Computed values

Q: What does r2SCAN+rVV10 give for a surface N atom (bonded to 4 Ta, and to Hf of the adsorbate; 0.2 Å above the adsorbate-free surface's top heavy atom) beside intact adsorbed Hf(NEtMe)4 on bare, distorted (100) surface of cubic TaN (coverage 0.65 per nm²) (remark: the thin slab distorts; the surface is metastable, as it has a lower form)?
A: The length of the shortest nitrogen–tantalum bond is 2.10 Å, the longest N–Ta bond is 2.40 Å and the substrate–adsorbate bond distance d(N–Hf) is 2.08 Å.